Simulation summary

## Fr2Au6Se3S in Cm, monoclinic
PET-MAD-S 1.6+D3(BJ) (machine-learned potential) results
remark: doubtful: it relaxed to a cell whose proportions differ from the given one's by over 8%
formation energy: -0.5 eV per atom

## BaSrCd4N4 in C2/m, monoclinic
r2SCAN+rVV10 results
formation energy: -0.1 eV per atom

## CaMgSn2O6 in R3, rhombohedral
r2SCAN+D3(BJ) results
formation energy: -2.4 eV per atom

## Mg3Sc2O6 in R3m, rhombohedral
r2SCAN meta-GGA results
formation energy: -3.3 eV per atom

## HfNb2VC4 in P4/mmm, tetragonal
r2SCAN+SOC results
formation energy: -0.7 eV per atom

## ordered Sn0.2Ge0.4Si0.4 in Imm2, orthorhombic
r2SCAN-L results
formation energy: 0.1 eV per atom

## HfTeSe2S2 in P-1, triclinic
rVV10 results
formation energy: -0.7 eV per atom

## HgZn3Se2Te2 in R3m
PBEsol+D3 results
formation energy: -0.3 eV per atom

## W2S3O3 in C2/m, monoclinic
r2SCAN+rVV10 results
formation energy: -1.2 eV per atom

## ordered Mg0.8Zn0.2O in R-3m, rhombohedral
AM05 results
formation energy: -2.5 eV per atom

## Ba5SrTe2Se4 in C2/m, monoclinic
HSE06 hybrid DFT results
formation energy: -2.2 eV per atom

## CsMgAgS2 in Cmme, orthorhombic
optPBE-vdW results
formation energy: -1.2 eV per atom

## Cu2AlGaCl8 in C2, monoclinic
optB88-vdW results
remark: doubtful: it relaxed to a cell whose proportions differ from the given one's by over 8%
formation energy: -1.3 eV per atom

## YAu2Tl in Fm-3m, cubic
r2SCAN meta-GGA results
formation energy: -0.6 eV per atom

## NbNS in Immm, orthorhombic
GGA-PBEsol results
formation energy: -0.8 eV per atom

## SrMgPd2Ga in I-4m2, tetragonal
HSE06 hybrid DFT results
formation energy: -0.7 eV per atom

## ScAgSe2 in P2/m, monoclinic
vdW-DF2 results
remark: doubtful: it includes the strain energy of another functional's geometry
formation energy: -1.1 eV per atom

## NaLaTe2 in R-3m, rhombohedral
DFT-LDA results
formation energy: -1.4 eV per atom

## TaNb2N3 in Cm
revTPSS results
remark: doubtful: it includes the strain energy of another functional's geometry
formation energy: -1.2 eV per atom

## RuPtCoNi5 in P4/mmm, tetragonal
r2SCAN meta-GGA results
formation energy: 0.0 eV per atom

## Rb2SrOsO6 in Fm-3m, cubic
SevenNet-l3i5+D3(BJ) (machine-learned potential) results
formation energy: -1.7 eV per atom

## Ca2HfTaN4 in P2/m
r2SCAN meta-GGA results
formation energy: -1.6 eV per atom

## CdAu2Sn in Fm-3m, cubic
WC results
formation energy: -0.1 eV per atom

## LaGdGa2Al6 in Amm2
r2SCAN meta-GGA results
formation energy: -0.4 eV per atom

## CdIn2HfO6 in R3, rhombohedral
GGA-PBEsol results
formation energy: -2.0 eV per atom

## ZnCu6Si in P-6m2, hexagonal
HSE06 hybrid DFT results
remark: doubtful: it includes the strain energy of another functional's geometry
formation energy: -0.1 eV per atom

## Sc7Ti in P-6m2, hexagonal
GGA-PBEsol results
formation energy: 0.0 eV per atom

## InGa4As3NSb in Cm, monoclinic
r2SCAN meta-GGA results
formation energy: -0.3 eV per atom

## InSb3SeTe5 in R3m, rhombohedral
HSE06+D3(BJ) results
remark: doubtful: it includes the strain energy of another functional's geometry
formation energy: -0.2 eV per atom

## Ba2Bi2O2Te3 in C2/m
TPSS results
remark: doubtful: it includes the strain energy of another functional's geometry
formation energy: -1.5 eV per atom

## Hf2Pt2Se7Te in P3m1, trigonal
r2SCAN meta-GGA results
remark: doubtful: it includes the strain energy of another functional's geometry
formation energy: -1.0 eV per atom

## K2SeSO8 in P1, triclinic
r2SCAN meta-GGA results
formation energy: -1.3 eV per atom